{"compound": "the reaction NiI* → Ni* + I* on Al-terminated NiAl(100)", "method": "harmonic transition-state theory on optB88-vdW//rev-vdW-DF2", "remark": "the same calculation in rev-vdW-DF2 missed its lab check on barriers", "log10 k_f(200 °C) in s⁻¹": 9.5, "log10 k_f(300 °C) in s⁻¹": 10.0, "log10 k_f(400 °C) in s⁻¹": 10.3, "log10 of the reverse rate coefficient in s⁻¹ per surface site at 300 °C, for unit coverages of the reacting species": 10.7}
{"compound": "β-Si3N4(0001) surface terminated with 6.0 NH2 and 6.0 NH per nm²", "system": "band of the twist of NH2 bonded to Hf and Si (mixed with the rock of NH2 bonded to Hf and Si; one mode per cell) at the reacting site before the step N-Hf(NH2)(NEtMe)2* + NH3 → N-Hf(NH2)2(NEtMe)* + HNEtMe (earlier: Hf(NEtMe)4 binds at N-H and loses NEtMe as HNEtMe, then NH3 replaces the grafted group's NEtMe with NH2, releasing HNEtMe), 1.5 nm² cell", "method": "PBEsol", "remark": "such values missed their lab check in r2SCAN+rVV10", "harmonic wavenumber [1/cm]": 885}
{"compound": "baddeleyite-type hafnium oxide", "system": "complex formed by nitrogen replacing oxygen and sulfur replacing oxygen, charge +1, at a 3-fold site of O, C1 symmetry", "method": "RPBE at r²SCAN's lattice", "nitrogen–sulfur bond distance in the defect center [Å]": 1.738}
{"compound": "gaseous Hf(OMe)3(OSiMe3)", "system": "name: trimethoxo(trimethylsiloxo)hafnium", "method": "binary-encounter-Bethe (BEB) theory on Hartree-Fock orbitals with an ωB97M-V threshold", "remark": "not checked against measurements", "total ionisation cross section σ_ion for 10 eV electrons [Å²]": 0.0757, "total ionisation cross section σ_ion for 12 eV electrons [Å²]": 0.678, "total ionisation cross section σ_ion for 15 eV electrons [Å²]": 2.88, "total ionisation cross section σ_ion for 20 eV electrons [Å²]": 9.02, "total ionisation cross section σ_ion for 30 eV electrons [Å²]": 18.6, "total ionisation cross section σ_ion for 50 eV electrons [Å²]": 27.1}
{"compound": "Nb segregated at the Σ5 (210)[001] symmetric tilt grain boundary in fcc Rh", "system": "substituting for Rh 1.8 Å from the boundary plane, one solute atom per 0.81 nm²", "method": "r²SCAN", "remark": "this method missed its lab check", "segregation energy relative to a substitutional site in bulk Rh (negative = favorable segregation) [eV]": -0.11}
{"compound": "interstitial O2 in low-density a-InGaZnO4 (5.53 g/cm³)", "system": "mean over sites beside voids", "method": "r²SCAN + transition-state theory", "remark": "a learned potential made the glass; not checked against measurements; it may sooner change its charge at most sites; a lower hop is often missed; one hop doesn't show how mobile it is", "decimal logarithm of the lowest-barrier O2 hopping rate per second at 100 °C, charge 0": -8.2, "decimal logarithm of the lowest-barrier O2 hopping rate per second at 250 °C, charge 0": -2.7, "decimal logarithm of the lowest-barrier O2 hopping rate per second at 400 °C, charge 0": 0.4}
{"compound": "hydroxylated rutile SnO2(110), with 4.7 terminal OH and 4.7 bridging OH per nm²", "system": "ordered monolayer of the silanetriol C8H20O3Si (O-H* + R-Si(OH)3 → O-Si(OH)2R* + H2O, R = octyl), 4.66 molecules per nm², 2 per cell", "method": "BEEF-vdW on rev-vdW-DF2 geometries", "remark": "not checked against measurements; sensitive to the slab's thickness; the silanes aren't cross-linked", "reaction energy per molecule relative to the uncoated surface and gas-phase molecules (negative = favorable) [eV]": -0.24}
{"compound": "monoclinic zirconia", "system": "arsenic replacing oxygen, on the O site with 3 Zr neighbours at a mean 2.09 Å, net spin 0 μB at charge +1 and 1 μB at charge 0, in a metastable form at charge +1", "method": "HISS", "remark": "it has rearranged away from the named sites; a lower electronic state was found; one charge is never the lowest (negative U); the carrier changes its orbital on the way; such barriers missed their lab check, and real ones can be far lower", "E_b (Marcus), electron capture, q = +1 [eV]": 0.00}
{"compound": "the reaction Si2Cl6* → 2 SiCl3* on Ni/Si-terminated NiSi(111) precovered with 1.9 Me-amd per nm²", "system": "1.54 nm² cell, Me-amd: N,N'-dimethylacetamidinate", "method": "r²SCAN+rVV10//rev-vdW-DF2", "remark": "the same calculation in rev-vdW-DF2 missed its lab check on clean surfaces' barriers; the search may have missed a lower arrangement of the layer; only an estimate, as no saddle converged; the clean surface's cell may differ in width; the clean surface's value is doubtful", "change in apparent activation energy relative to the clean surface, both measured from the gas phase [eV]": -0.05}
{"compound": "the aqueous equilibrium [Fe(H2O)6]³⁺ + C4H13N3 ⇌ [Fe(C4H14N3)(OH)(H2O)3]³⁺ + 2 H2O", "system": "ligand, in any protonation state: diethylenetriamine", "method": "ωB97M-V/C-PCM//B3LYP-D4 with no outer waters", "remark": "the same calculation in ωB97M-V/SMD missed its lab check", "binding constant expressed as log10 K at 25 °C": 34.3}
{"compound": "Al(N(CH3)2)2Cp adsorbed on Al/Cu-terminated θ-CuAl2(101)", "method": "RPBE//rev-vdW-DF2", "remark": "the same calculation in rev-vdW-DF2 missed its lab check; the surface itself rearranges", "formation energy referenced to the free CpAl(N(CH3)2)2 molecule [eV]": -0.45, "ΔE_form (ref. Al(s), CH4(g), NH3(g), H2(g)) [eV]": 10.51}
{"compound": "the gas-phase ligand exchange Mo(CH2CHCH2)Cp(CO)2 + AlI3 → MoCpI(CO)2 + Al(CH2CHCH2)I2", "method": "transition-state theory with Eckart tunneling on r²SCAN-D4//ωB97X-D3(BJ)", "remark": "not checked against measurements", "log10(k_∞/cm³ molecule⁻¹ s⁻¹) at 100 °C": -24.8, "log10(k_∞/cm³ molecule⁻¹ s⁻¹) at 200 °C": -21.7, "log10(k_∞/cm³ molecule⁻¹ s⁻¹) at 300 °C": -20.6, "log10(k_∞/cm³ molecule⁻¹ s⁻¹) at 400 °C": -19.9}
{"compound": "rutile titanium dioxide", "space_group": "P42/mnm, tetragonal", "system": "complex formed by aluminum replacing titanium and a hydrogen interstitial, charge 0", "method": "r²SCAN", "Bader charge of one O atom 2.7 Å from the defect center (higher value of the 2 types at that distance) [e]": -1.19, "q_Bader(O) for one atom 2.8 Å from the defect center [e]": -1.18, "average Bader charge of 2 Ti atoms 2.9 Å from the defect center [e]": 2.31, "q_Bader(O) for one atom 2.9 Å from the defect center [e]": -1.28, "q_Bader(O) for one atom 3.0 Å from the defect center [e]": -1.19, "q_Bader(O) for one atom 3.5 Å from the defect center [e]": -1.18}
{"compound": "beta-gallium oxide", "system": "complex formed by fluorine replacing oxygen and iron replacing gallium, in its lowest form at each charge", "method": "HSE06", "remark": "the pair may not be bound; the supercell may bias an open shell's anisotropy; not checked against measurements", "ε(+2/+1) − E_VBM at ΔV/V = -1.5% (hydrostatic) [eV]": 0.360, "ε(+2/+1) − E_VBM at ΔV/V = +1.5% (hydrostatic) [eV]": 0.287, "Fermi level above E_V at which the stable charge state changes between +2 and +1, with -2% biaxial strain in the (001) plane [eV]": 0.428, "Fermi level above E_V at which the stable charge state changes between +2 and +1, with +2% biaxial strain in the (001) plane [eV]": 0.135, "ε(+2/+1) − E_VBM under [100] uniaxial stress at -1% strain [eV]": 0.366, "ε(+2/+1) − E_VBM under [100] uniaxial stress at +1% strain [eV]": 0.278}
{"compound": "bare Pd(111)", "system": "O atom (bonded to C; O-C 1.14 Å; one of 3 alike) of intact adsorbed Mo(CO)6, coverage 0.95 per nm²", "method": "RPBE ΔSCF on r²SCAN+rVV10 geometries", "remark": "not checked against measurements; at best metastable, as a reacted form is lower; a charge-transfer final state, so the main line may lie higher", "O 1s XPS chemical shift (work function of the adsorbate-free surface added) from O bound to C in gas-phase molybdenum hexacarbonyl [eV]": -2.16}
{"compound": "N3≡Si• + SH near the polar-face Si3N4/GaN interface", "system": "1.0 Å into the amorphous Si3N4 from interface 2, the N face, (000-1), of GaN against Si3N4", "method": "HSE06", "remark": "one site in one model; the passivant also bonds to other atoms; the passivant doesn't stay bonded at the defect; the defect moves or rebonds away from this site; this method missed its lab check", "a_iso (33S, atom with the most spin, q = +3) [MHz]": 45.7}
{"compound": "W", "space_group": "Pm-3n", "system": "interstitial P, under 1 bar of P2, if no compound forms", "method": "PBEsol on rescaled r²SCAN geometries", "remark": "not checked against measurements", "log₁₀ solubility of P (P/host atomic ratio) at 100 °C": -40.1, "log₁₀ solubility of P (P/host atomic ratio) at 400 °C": -24.5, "log₁₀ solubility of P (P/host atomic ratio) at 800 °C": -17.2}
{"compound": "Hf-N bond breaking by aqueous HF etchant on surface-oxidized Hf nitride (surface cluster model HfF3-NHHf(OH)3)", "system": "3 further explicit waters, etchant at 1 mol/L, a path on which the metal first binds the new group", "method": "ωB97M-V/SMD//B3LYP-D4", "remark": "this method missed its lab check; the metal has fewer neighbors than in many solids, so may react far more easily than its film; the metal may hold too few waters; ωB97M-V's barriers on metals are below measured ones; forms with a further bridge, which can be much lower, were left out", "overall free-energy barrier ΔG‡ (25 °C, largest climb from the reactants or any earlier minimum) [kJ/mol]": 69.9, "log10 of the per-bond transition state theory rate in s⁻¹ at 25 °C in 1 M etchant": 0.5}
{"compound": "gaseous ClOF", "system": "name: fluorooxochlorine", "method": "binary-encounter-Bethe (BEB) theory on Hartree-Fock orbitals with an ωB97M-V threshold", "remark": "this method missed its lab check", "peak value of the total electron ionisation cross-section Q_ion [Å²]": 5.06}
{"compound": "molybdenum (Mo)", "space_group": "Im-3m, cubic", "system": "self-supporting film (orientation (111), thickness 0.46 nm), 5 atomic layers, 300 K, current along [1-21]", "method": "PBEsol + non-self-consistent spin-orbit coupling on rescaled r²SCAN geometries", "remark": "not checked against measurements; very sensitive to the Fermi level", "width-normalised ballistic conductance for a chemical potential shift of +0.1 eV [G₀/nm]": 1.03}
{"compound": "zinc-blende aluminum arsenide", "system": "V(As)-mediated N(As) diffusion, path: the lowest for long-range travel, charge -1", "method": "r²SCAN", "remark": "a rival form or path lies close; not checked against measurements", "energy barrier to migration with the cell volume changed hydrostatically by -1.5% [eV]": 2.297, "energy barrier to migration with the cell volume changed hydrostatically by +1.5% [eV]": 2.284, "lowest migration barrier over all orientations under -2% biaxial strain in the (001) plane [eV]": 2.196, "lowest migration barrier over all orientations under +2% biaxial strain in the (001) plane [eV]": 2.074, "lowest migration barrier over all orientations with uniaxial stress along [110] giving -1% strain [eV]": 2.255, "lowest migration barrier over all orientations with uniaxial stress along [110] giving +1% strain [eV]": 2.221}
{"compound": "amorphous In-Zn mixed oxide with a molar In-to-Zn ratio of 5:1", "system": "In atom (bonded to 5 O at 2.12 to 2.22 Å), defect-free, quenched sample 4", "method": "r²SCAN", "remark": "such values missed their lab check, which had only other elements; a learned potential made the glass", "indium-115 quadrupolar coupling C_Q [MHz]": 203, "electric field gradient asymmetry parameter": 0.87}
{"compound": "sapphire (alumina)", "system": "nickel replacing aluminum, charge -2, spin 1/2, about C1 symmetry, nucleus: Ni with 4 O at 1.97 to 2.24 Å, part of the defect and with the most spin", "method": "DD-PBE0 on HSE06 geometries", "remark": "transition-metal guests' couplings missed their lab check; much of the isotropic part may be the PAW potential's error; the orbital term is left out, and may be large", "Fermi contact term for ⁶¹Ni [MHz]": 75.9}
{"compound": "interstitial O in amorphous In-Ga-Zn oxide (In:Ga:Zn = 4:1:1)", "system": "charge -1, with O bonded to Zn at 1.87 Å, In at 2.15 Å, In at 2.19 Å", "method": "r²SCAN", "remark": "a learned potential made the glass", "Bader charge of that O [e]": -1.09}
{"compound": "monolayer of MoS2, then modified (added F: 5.7 per nm²)", "system": "recoil ejection of MoF6S2 from the surface, kick along the outward normal to the group MoF6S2 as a whole, which has 1 Mo-S bond to the surface and whose Mo lies 2.59 Å below the highest atom, 1.40 nm² cell at 0 K, one trajectory after a recoil of 0.5506 eV", "method": "r²SCAN molecular dynamics", "normal translational energy of MoF6S2 at t = 86.5 fs [eV]": 0.40, "normal translational energy of MoF6S2 at t = 191.11 fs [eV]": 0.24, "normal translational energy of MoF6S2 at t = 338.22 fs [eV]": 0.12}
{"compound": "4H-SiC(0001), with one OH on each top Si atom", "system": "ordered monolayer of the aminosilane C8H21NSi (O-H* + R-SiMe2(NMe2) → O-SiMe2R* + HNMe2, R = butyl), 2.44 molecules per nm², 1 per cell", "method": "rev-vdW-DF2", "remark": "not checked against measurements; on the hexagonally stacked one of this polytype's two terraces", "reaction energy per molecule relative to the uncoated surface and gas-phase molecules (negative = favorable) [eV]": -0.36, "area-normalised energy of reaction between the uncoated substrate and the vapour (negative when exothermic) [eV/nm²]": -0.9}
{"compound": "gas-phase ligand-exchange reaction Al(N(CH3)2)3 + Si2H6 → AlH(N(CH3)2)2 + CH3N(CH3)SiH2SiH3", "method": "transition-state theory with Eckart tunneling on ωB97M-V//ωB97X-D3(BJ)", "remark": "not checked against measurements", "log10(k_∞/cm³ molecule⁻¹ s⁻¹) at 100 °C": -17.7, "log10(k_∞/cm³ molecule⁻¹ s⁻¹) at 200 °C": -17.1, "log10(k_∞/cm³ molecule⁻¹ s⁻¹) at 300 °C": -16.8, "log10(k_∞/cm³ molecule⁻¹ s⁻¹) at 400 °C": -16.5}
{"compound": "tantalum nitride (TaN)", "space_group": "P-62m, hexagonal", "system": "Rh solute, rich limits set by the pure elements or spontaneous vacancies, ignoring other compounds", "method": "PBEsol on r²SCAN geometries", "remark": "the same calculation in r2SCAN missed its lab check; may not be converged with the cell's size; this route is in doubt", "equilibrium E_a for Ta-vacancy-assisted diffusion from the ground-state site, Ta-rich [eV]": 6.59, "equilibrium activation energy for diffusion by the Ta vacancy mechanism, relative to its most stable site (N-rich limit) [eV]": 3.90}
{"compound": "zinc-blende GaAs", "space_group": "F-43m", "system": "Mg on Ga's site next to a vacancy of As, charge +2, atom: As with 3 Ga at 2.42 to 2.45 Å and 1 Mg at 2.49 Å, 2.5 Å from the defect", "method": "r²SCAN ΔSCF", "remark": "such values missed their lab check; one k-point can split like atoms by about 0.3 eV", "ΔE_B(As 3d) relative to the perfect crystal [eV]": 0.02, "initial-state contribution to the As 3d core-level shift relative to the perfect crystal [eV]": -0.06, "core-hole screening component of the arsenic 3d XPS chemical shift vs. the defect-free crystal [eV]": 0.08}
{"compound": "YAG garnet", "system": "cadmium replacing aluminum, on the 16a site with 6 O neighbours at a mean 1.92 Å", "method": "HSE06", "remark": "a lower state may be missing; not checked against measurements", "zero-phonon transition energy for electron capture by the q = 0 defect [eV]": 5.17, "d_FC (electron capture, initial charge state 0) [eV]": 0.83, "mean phonon energy ħω for electron capture at q = 0 [meV]": 76, "lower bound on the Huang–Rhys factor S for electron capture in charge state 0": 10.9, "configuration-coordinate crossing-point barrier for electron capture by the 0 charge state [eV]": 5.69, "luminescence peak if a centre of charge 0 captures an electron radiatively [eV]": 4.34}
{"compound": "a free-standing (101) film of 16 cation layers cut from polar orthorhombic (Pca21) Hf0.5Zr0.5O2", "system": "polar axis c, Hf and Zr in alternate planes, bare", "method": "r²SCAN+rVV10", "remark": "not checked against measurements; includes the effect of the field from its faces' net charge; it may have no barrier to the lower form; only metastable", "excess stress per surface in the direction of the 5.04 Å cell edge (positive values tensile) [N/m]": -5.44, "excess stress per surface transverse to the 5.04 Å cell edge (positive values tensile) [N/m]": 0.73, "absolute excess shear stress per surface along the 5.04 Å lattice vector [N/m]": 0.49}
{"compound": "bare TiN(100)", "system": "surface N atom (bonded to 5 Ti, and to Si of the adsorbate; 0.2 Å above the adsorbate-free surface's top heavy atom) beside reacted SiH3Cl (split into SiH3 (on N and Ti) and Cl (on Ti)), coverage 0.86 per nm²", "method": "PBEsol ΔSCF on r²SCAN+rVV10 geometries", "remark": "its lab check passed, but had no case like this; other products may be lower", "BE(N 1s) relative to the Fermi edge with single-line experimental calibration [eV]": 397.77, "N 1s core-level shift with respect to the substrate line [eV]": 0.34}